Q: What does r2SCAN+U+rVV10 give for CdVI₄ [No. 12]?
A: The total magnetic moment per atom is 0.00 μB/atom.

Q: What does DFT (r2SCAN) give for K₂Cu₃Zn(PO₄)₃F [No. 11]?
A: The total magnetic moment per atom is 0.00 μB/atom.